{"formula": "Li₄MgPt₂Al", "sg": "#115", "xc": "r²SCAN", "unscreened Drude ħω_p [eV]": 5.66, "lowest of the three principal unscreened plasma energies [eV]": 5.07, "lowest-energy plasmon [eV]": 7.43, "quasi-static Q_LSPR (−ε1/ε2) at 633 nm": 1.4, "opaque-surface solar absorptance α_sol [%]": 24, "T_lum (film thickness 10 nm) [%]": 39}
{"formula": "VW₃Cr₂", "sg": "#123", "xc": "r²SCAN", "unscreened Drude ħω_p [eV]": 5.93, "lowest of the three principal unscreened plasma energies [eV]": 5.81, "lowest-energy plasmon [eV]": 12.30, "opaque-surface solar absorptance α_sol [%]": 38, "T_lum (film thickness 10 nm) [%]": 14, "hyperbolic bandwidth [eV]": 0.00}
{"formula": "LaPdAu2", "sg": "Pmmn", "xc": "r²SCAN", "unscreened Drude ħω_p [eV]": 4.22, "lowest of the three principal unscreened plasma energies [eV]": 3.60, "lowest-energy plasmon [eV]": 11.70, "quasi-static Q_LSPR (−ε1/ε2) at 633 nm": 0.10, "opaque-surface solar absorptance α_sol [%]": 47, "T_lum (film thickness 10 nm) [%]": 35}
{"formula": "Pr₃Tl", "sg": "#221", "xc": "r²SCAN", "unscreened Drude ħω_p [eV]": 3.25, "lowest-energy plasmon [eV]": 10.59, "quasi-static Q_LSPR (−ε1/ε2) at 633 nm": 0.41, "opaque-surface solar absorptance α_sol [%]": 39, "T_lum (film thickness 10 nm) [%]": 24, "mean imaginary part of the interband dielectric function from 800 to 2500 nm": 39}
{"formula": "Ca2Ag3Sn4", "sg": "Fmmm", "xc": "r²SCAN", "unscreened Drude ħω_p [eV]": 4.51, "lowest of the three principal unscreened plasma energies [eV]": 4.09, "lowest-energy plasmon [eV]": 11.53, "quasi-static Q_LSPR (−ε1/ε2) at 633 nm": 0.84, "opaque-surface solar absorptance α_sol [%]": 28, "T_lum (film thickness 10 nm) [%]": 24}
{"formula": "La₂RuCu", "sg": "#225", "xc": "r²SCAN", "unscreened Drude ħω_p [eV]": 4.68, "lowest-energy plasmon [eV]": 11.07, "quasi-static Q_LSPR (−ε1/ε2) at 633 nm": 0.02, "opaque-surface solar absorptance α_sol [%]": 41, "T_lum (film thickness 10 nm) [%]": 21, "mean imaginary part of the interband dielectric function from 800 to 2500 nm": 31}
{"formula": "MgZr4Cu", "sg": "P4/mmm", "xc": "r²SCAN", "unscreened Drude ħω_p [eV]": 2.96, "lowest of the three principal unscreened plasma energies [eV]": 2.04, "quasi-static Q_LSPR (−ε1/ε2) at 633 nm": 0.24, "opaque-surface solar absorptance α_sol [%]": 38, "T_lum (film thickness 10 nm) [%]": 21, "mean imaginary part of the interband dielectric function from 800 to 2500 nm": 46}
{"formula": "HfPt6Cu", "sg": "P4/mmm", "xc": "r²SCAN", "unscreened Drude ħω_p [eV]": 5.13, "lowest of the three principal unscreened plasma energies [eV]": 4.62, "opaque-surface solar absorptance α_sol [%]": 37, "T_lum (film thickness 10 nm) [%]": 12, "hyperbolic bandwidth [eV]": 0.00, "mean imaginary part of the interband dielectric function from 800 to 2500 nm": 37}
{"formula": "LaRu₂SiC", "sg": "#63", "xc": "r²SCAN", "unscreened Drude ħω_p [eV]": 3.41, "lowest of the three principal unscreened plasma energies [eV]": 2.70, "lowest-energy plasmon [eV]": 15.89, "opaque-surface solar absorptance α_sol [%]": 47, "T_lum (film thickness 10 nm) [%]": 26, "hyperbolic bandwidth [eV]": 0.00}
{"formula": "Zr2AgIn2", "sg": "C2/m", "xc": "r²SCAN", "unscreened Drude ħω_p [eV]": 2.78, "lowest of the three principal unscreened plasma energies [eV]": 2.45, "lowest-energy plasmon [eV]": 13.36, "opaque-surface solar absorptance α_sol [%]": 43, "T_lum (film thickness 10 nm) [%]": 23, "hyperbolic bandwidth [eV]": 0.00}
{"formula": "MgPd2As", "sg": "Cmcm", "xc": "r²SCAN", "unscreened Drude ħω_p [eV]": 4.54, "lowest of the three principal unscreened plasma energies [eV]": 3.78, "lowest-energy plasmon [eV]": 16.07, "quasi-static Q_LSPR (−ε1/ε2) at 633 nm": 0.24, "opaque-surface solar absorptance α_sol [%]": 41, "T_lum (film thickness 10 nm) [%]": 35}
{"formula": "Pt₈In₂As", "sg": "#123", "xc": "r²SCAN", "unscreened Drude ħω_p [eV]": 3.19, "lowest of the three principal unscreened plasma energies [eV]": 2.94, "lowest-energy plasmon [eV]": 19.81, "quasi-static Q_LSPR (−ε1/ε2) at 633 nm": 0.22, "opaque-surface solar absorptance α_sol [%]": 37, "T_lum (film thickness 10 nm) [%]": 14}